Computed values

compound  symmetry  system  functional  remark  result
monoclinic hafnium oxide  #14  H–O complex (H$_{i}$–O$_{i}$), N↑ − N↓ equivalent to 1 μB at q = +2 and 0 μB at q = +1, higher-lying local minimum at q = +2  HISS  the pair isn't bound at some charges; one charge is only metastable; such values missed their lab check  E$_{rel}$ (q = +2, from the q = +1 geometry) 1.00 eV; Huang–Rhys factor in charge state +2, starting from the geometry of charge state +1 31; 1D effective phonon energy ħΩ, charge +2, +2/+1 CCD 27 meV; 1D effective phonon energy ħΩ, charge +1, +2/+1 CCD 29 meV
bixbyite indium oxide  -  C–H complex (C$_{O}$–H$_{i}$), net spin moment: 1 μB for charge +2, 0 μB for charge +1  HISS  it has rearranged away from the named sites; one charge is never the lowest (negative U); such values missed their lab check  E$_{rel}$ (q = +2, from the q = +1 geometry) 1.10 eV; Huang–Rhys factor in charge state +2, starting from the geometry of charge state +1 32; 1D effective phonon energy ħΩ, charge +2, +2/+1 CCD 31 meV; E$_{rel}$ (q = +1, from the q = +2 geometry) 1.19 eV; Huang–Rhys factor in charge state +1, starting from the geometry of charge state +2 31; 1D effective phonon energy ħΩ, charge +1, +2/+1 CCD 34 meV
sinoite (disilicon dinitride oxide)  -  Sb incorporated on the Si sublattice, net spin moment: 1 μB for charge 0, 0 μB for charge -1  DD-r²SCAN  such values missed their lab check  E$_{rel}$ (q = 0, from the q = -1 geometry) 1.33 eV; Huang–Rhys factor in charge state 0, starting from the geometry of charge state -1 39; 1D effective phonon energy ħΩ, charge 0, 0/-1 CCD 29 meV; E$_{rel}$ (q = -1, from the q = 0 geometry) 1.44 eV; Huang–Rhys factor in charge state -1, starting from the geometry of charge state 0 38; 1D effective phonon energy ħΩ, charge -1, 0/-1 CCD 33 meV
anatase (titanium dioxide)  -  missing Ti atom, N↑ − N↓ equivalent to 0 μB at q = -2 and 1 μB at q = -3, higher-lying local minimum at q = -2  HISS  one charge is never the lowest (negative U); a lower electronic state was found; such values missed their lab check  E$_{rel}$ (q = -2, from the q = -3 geometry) 3.12 eV
rutile germanium dioxide  -  Hg incorporated on the Ge sublattice, net spin moment: 1 μB for charge -1, 0 μB for charge -2  DD-r²SCAN  such values missed their lab check  E$_{rel}$ (q = -1, from the q = -2 geometry) 0.95 eV; Huang–Rhys factor in charge state -1, starting from the geometry of charge state -2 13; 1D effective phonon energy ħΩ, charge -1, -1/-2 CCD 64 meV; E$_{rel}$ (q = -2, from the q = -1 geometry) 1.03 eV; Huang–Rhys factor in charge state -2, starting from the geometry of charge state -1 15; 1D effective phonon energy ħΩ, charge -2, -1/-2 CCD 64 meV
diamond cubic silicon  -  B–Se complex (B$_{Si}$–Se$_{Si}$), net spin moment: 0 μB for charge +1, 1 μB for charge 0  HSE  such values missed their lab check  E$_{rel}$ (q = +1, from the q = 0 geometry) 0.03 eV; Huang–Rhys factor in charge state +1, starting from the geometry of charge state 0 0.92; 1D effective phonon energy ħΩ, charge +1, +1/0 CCD 33 meV; E$_{rel}$ (q = 0, from the q = +1 geometry) 0.03 eV; Huang–Rhys factor in charge state 0, starting from the geometry of charge state +1 0.90; 1D effective phonon energy ħΩ, charge 0, +1/0 CCD 33 meV
baddeleyite (zirconia)  -  Nb incorporated on the Zr sublattice, net spin moment: 0 μB for charge +1, 1 μB for charge 0  HISS  such values missed their lab check  E$_{rel}$ (q = +1, from the q = 0 geometry) 0.99 eV; Huang–Rhys factor in charge state +1, starting from the geometry of charge state 0 14; 1D effective phonon energy ħΩ, charge +1, +1/0 CCD 64 meV; E$_{rel}$ (q = 0, from the q = +1 geometry) 1.01 eV; Huang–Rhys factor in charge state 0, starting from the geometry of charge state +1 15; 1D effective phonon energy ħΩ, charge 0, +1/0 CCD 62 meV
α-Al2O3  R-3c  Ag on Al's site, net spin 2 μB at charge 0 and 1 μB at charge -1  HISS  such values missed their lab check  E$_{rel}$ (q = 0, from the q = -1 geometry) 1.23 eV; Huang–Rhys factor in charge state 0, starting from the geometry of charge state -1 21; 1D effective phonon energy ħΩ, charge 0, 0/-1 CCD 48 meV; E$_{rel}$ (q = -1, from the q = 0 geometry) 1.31 eV; Huang–Rhys factor in charge state -1, starting from the geometry of charge state 0 23; 1D effective phonon energy ħΩ, charge -1, 0/-1 CCD 47 meV
4H-SiC  P63mc  Si on C's site next to interstitial H, on the hexagonal site of C, net spin 0 μB at charge +1 and 1 μB at charge 0, in a metastable form at charge +1  HISS  one charge is never the lowest (negative U); from an extrapolated curve; such values missed their lab check  E$_{rel}$ (q = 0, from the q = +1 geometry) 1.71 eV
wurtzite aluminum nitride  #186  Ga–vacancy complex (Ga$_{Al}$–v$_{N}$), net spin moment: 1 μB for charge +2, 0 μB for charge +1  HSE  such values missed their lab check  E$_{rel}$ (q = +2, from the q = +1 geometry) 1.05 eV; Huang–Rhys factor in charge state +2, starting from the geometry of charge state +1 34; 1D effective phonon energy ħΩ, charge +2, +2/+1 CCD 27 meV; E$_{rel}$ (q = +1, from the q = +2 geometry) 1.20 eV; Huang–Rhys factor in charge state +1, starting from the geometry of charge state +2 32; 1D effective phonon energy ħΩ, charge +1, +2/+1 CCD 33 meV
wurtzite GaN  P63mc  Mg on Ga's site next to a vacancy of Ga, net spin 2 μB at charge 0 and 3 μB at charge -1, in a metastable form at charge 0  r²SCAN  may be a broken-symmetry spin state; the spin is unsure; such values missed their lab check  E$_{rel}$ (q = 0, from the q = -1 geometry) 0.30 eV; Huang–Rhys factor in charge state 0, starting from the geometry of charge state -1 6.9; 1D effective phonon energy ħΩ, charge 0, 0/-1 CCD 30 meV; E$_{rel}$ (q = -1, from the q = 0 geometry) 0.31 eV; Huang–Rhys factor in charge state -1, starting from the geometry of charge state 0 7.0; 1D effective phonon energy ħΩ, charge -1, 0/-1 CCD 31 meV
zinc blende ZnSe  #216  As incorporated on the Se sublattice, net spin moment: 1 μB for charge 0, 0 μB for charge -1  HSE  such values missed their lab check  E$_{rel}$ (q = 0, from the q = -1 geometry) 0.29 eV; Huang–Rhys factor in charge state 0, starting from the geometry of charge state -1 17; 1D effective phonon energy ħΩ, charge 0, 0/-1 CCD 15 meV; E$_{rel}$ (q = -1, from the q = 0 geometry) 0.46 eV; Huang–Rhys factor in charge state -1, starting from the geometry of charge state 0 20; 1D effective phonon energy ħΩ, charge -1, 0/-1 CCD 22 meV
ordered Hf$_{0.5}$Zr$_{0.5}$O$_{2}$  #7  vacancy–vacancy complex (v$_{O}$–v$_{O}$), two O sites: 2 Hf + 2 Zr at d̄ = 2.19 Å, and 2 Hf + 2 Zr at d̄ = 2.19 Å, M = 0 μB (q = 0), 1 μB (q = -1), metastable at q = 0  DD-r²SCAN  one charge is never the lowest (negative U); such values missed their lab check  E$_{rel}$ (q = 0, from the q = -1 geometry) 0.75 eV; Huang–Rhys factor in charge state 0, starting from the geometry of charge state -1 18; 1D effective phonon energy ħΩ, charge 0, 0/-1 CCD 31 meV; E$_{rel}$ (q = -1, from the q = 0 geometry) 0.70 eV; Huang–Rhys factor in charge state -1, starting from the geometry of charge state 0 17; 1D effective phonon energy ħΩ, charge -1, 0/-1 CCD 30 meV
wurtzite BeO  P63mc  Li on Be's site, net spin 1 μB at charge 0 and 0 μB at charge -1  HSE  from an extrapolated curve; such values missed their lab check  E$_{rel}$ (q = 0, from the q = -1 geometry) 1.00 eV; Huang–Rhys factor in charge state 0, starting from the geometry of charge state -1 11
alpha-quartz silica  -  C–vacancy complex (C$_{O}$–v$_{O}$), net spin moment: 1 μB for charge -1, 0 μB for charge -2  r²SCAN  such values missed their lab check  E$_{rel}$ (q = -1, from the q = -2 geometry) 1.49 eV; Huang–Rhys factor in charge state -1, starting from the geometry of charge state -2 29; 1D effective phonon energy ħΩ, charge -1, -1/-2 CCD 45 meV; E$_{rel}$ (q = -2, from the q = -1 geometry) 1.45 eV; Huang–Rhys factor in charge state -2, starting from the geometry of charge state -1 27; 1D effective phonon energy ħΩ, charge -2, -1/-2 CCD 46 meV
beta-silicon nitride  -  O–vacancy complex (O$_{N}$–v$_{N}$), 3-fold Si-coordinated N site (mean distance 1.73 Å) and 3-fold Si-coordinated N site (mean distance 1.74 Å), total magnetic moment 0 μB for q = 0 and 1 μB for q = -1, metastable configuration for q = -1  HSE  such values missed their lab check  E$_{rel}$ (q = 0, from the q = -1 geometry) 1.02 eV; Huang–Rhys factor in charge state 0, starting from the geometry of charge state -1 20; 1D effective phonon energy ħΩ, charge 0, 0/-1 CCD 43 meV; E$_{rel}$ (q = -1, from the q = 0 geometry) 0.89 eV; Huang–Rhys factor in charge state -1, starting from the geometry of charge state 0 18; 1D effective phonon energy ħΩ, charge -1, 0/-1 CCD 41 meV
zinc blende gallium arsenide  #216  Te–vacancy complex (Te$_{As}$–v$_{As}$), net spin moment: 1 μB for charge +1, 0 μB for charge 0  r²SCAN  one charge is never the lowest (negative U); such values missed their lab check  E$_{rel}$ (q = 0, from the q = +1 geometry) 0.41 eV
wurtzite zinc oxide  #186  Os incorporated on the Zn sublattice, N↑ − N↓ equivalent to 2 μB at q = +2 and 3 μB at q = +1, higher-lying local minimum at q = +2  HISS  a lower electronic state was found; the spin is unsure; such values missed their lab check  E$_{rel}$ (q = +2, from the q = +1 geometry) 1.32 eV; Huang–Rhys factor in charge state +2, starting from the geometry of charge state +1 50; 1D effective phonon energy ħΩ, charge +2, +2/+1 CCD 23 meV; 1D effective phonon energy ħΩ, charge +1, +2/+1 CCD 24 meV; luminescence band width at 0 K for capture of a hole by the defect with charge +1 0.43 eV
cubic yttrium oxide  #206  Si incorporated on the Y sublattice, 6-coordinate Y site, mean Y–O bond length 2.28 Å, spin-only moments 0 μB (charge -1) and 1 μB (charge -2), charge -2 in a higher-lying local minimum  r²SCAN  it has rearranged away from the named sites; one charge would lose its carrier to a band; such values missed their lab check  E$_{rel}$ (q = -1, from the q = -2 geometry) 1.20 eV; Huang–Rhys factor in charge state -1, starting from the geometry of charge state -2 33; 1D effective phonon energy ħΩ, charge -1, -1/-2 CCD 32 meV; 1D effective phonon energy ħΩ, charge -2, -1/-2 CCD 30 meV
tetragonal strontium titanate  -  Tc incorporated on the Ti sublattice, net spin moment: 2 μB for charge +1, 3 μB for charge 0  DD-r²SCAN  depends on the cell's size; may include a distortion of the host itself; such values missed their lab check  E$_{rel}$ (q = +1, from the q = 0 geometry) 0.94 eV; Huang–Rhys factor in charge state +1, starting from the geometry of charge state 0 18; 1D effective phonon energy ħΩ, charge +1, +1/0 CCD 44 meV; E$_{rel}$ (q = 0, from the q = +1 geometry) 0.97 eV; Huang–Rhys factor in charge state 0, starting from the geometry of charge state +1 18; 1D effective phonon energy ħΩ, charge 0, +1/0 CCD 45 meV
cubic diamond (carbon)  -  substitutional Ag impurity, net spin moment: 2 μB for charge -1, 1 μB for charge -2  HSE  the spin is unsure; such values missed their lab check  E$_{rel}$ (q = -1, from the q = -2 geometry) 0.12 eV; Huang–Rhys factor in charge state -1, starting from the geometry of charge state -2 3.2; 1D effective phonon energy ħΩ, charge -1, -1/-2 CCD 36 meV; E$_{rel}$ (q = -2, from the q = -1 geometry) 0.12 eV; Huang–Rhys factor in charge state -2, starting from the geometry of charge state -1 3.0; 1D effective phonon energy ħΩ, charge -2, -1/-2 CCD 39 meV
hexagonal boron nitride  -  C incorporated on the N sublattice, net spin moment: 0 μB for charge +1, 1 μB for charge 0  DD-r²SCAN  such values missed their lab check  E$_{rel}$ (q = +1, from the q = 0 geometry) 0.26 eV; Huang–Rhys factor in charge state +1, starting from the geometry of charge state 0 3.0; 1D effective phonon energy ħΩ, charge +1, +1/0 CCD 59 meV; E$_{rel}$ (q = 0, from the q = +1 geometry) 0.28 eV; Huang–Rhys factor in charge state 0, starting from the geometry of charge state +1 3.1; 1D effective phonon energy ħΩ, charge 0, +1/0 CCD 64 meV
zircon (ZrSiO$_{4}$)  -  Al incorporated on the Si sublattice, net spin moment: 2 μB for charge +1, 1 μB for charge 0  DD-r²SCAN  the same atoms are lower as another defect; from an extrapolated curve; such values missed their lab check  E$_{rel}$ (q = +1, from the q = 0 geometry) 1.24 eV; Huang–Rhys factor in charge state +1, starting from the geometry of charge state 0 29
ordered InAs$_{0.25}$P$_{0.75}$  #215  Ni interstitial defect, ordered alloy  DD-RSH-CAM  a lower state may be missing; unreliable, as a larger cell changes the relaxation energy greatly; this method missed its lab check on levels  relaxation energy for hole capture in charge state +1 0.22 eV; mean phonon energy E$_{ph}$ for capture of a hole by the +1 charge state 25 meV